DFT results

## V2MoCo9 (P-3m1)
HSE06 hybrid DFT results
density of states N(E) averaged over approximately E$_{F}$ ± 0.4 eV: 0.479 states/eV per atom
Voigt–Reuss–Hill shear modulus: 178.3 GPa
Hill-averaged Young's modulus: 444.5 GPa
highest phonon frequency at q = 0 for the cell used in the calculation: 329.3 cm^-1
Hill-averaged Poisson ratio: 0.247
speed of sound (longitudinal, polycrystalline): 7.455 km s⁻¹